Simulation summary

We ran r2SCAN meta-GGA on TaRu₅Si₄ (space group P4/mmm) (+0.75% (110) biaxial strain) (remark: without LO-TO splitting) and found that its highest-frequency Γ mode without LO–TO splitting is 452 cm-1.
We ran PET-OMat-S (machine-learned potential) on ScRhPtIn (space group I-4m2) (remark: without LO-TO splitting) and found that its highest-frequency Γ mode without LO–TO splitting is 245 cm-1.
We ran PET-OMAD-S (machine-learned potential) on HfTaTi2N4 (space group I4/mmm) (remark: without LO-TO splitting) and found that its highest-frequency Γ mode without LO–TO splitting is 639 cm-1.
When RbAgZrF6 (space group P312) is calculated with PET-MAD-S 1.6 (machine-learned potential) (remark: without LO-TO splitting), the highest-frequency Γ mode without LO–TO splitting is 561 cm-1.
We ran r2SCAN meta-GGA on K₂PbZnF₆ (space group Fm-3m) (remark: without LO-TO splitting) and found that its highest-frequency Γ mode without LO–TO splitting is 505 cm-1.
We ran HISS on Sc₃Ir₂Zn (space group P4/mmm) (remark: without LO-TO splitting) and found that its highest-frequency Γ mode without LO–TO splitting is 362 cm-1.
We ran r2SCAN meta-GGA on WIn₂BiO₈ (space group Cmmm) (remark: without LO-TO splitting) and found that its highest-frequency Γ mode without LO–TO splitting is 818 cm-1.
When Al₃As₂Sb (space group I-4m2) (pressurized to 6 GPa) is calculated with DFT (PBEsol) (remark: without LO-TO splitting), the highest-frequency Γ mode without LO–TO splitting is 394 cm-1.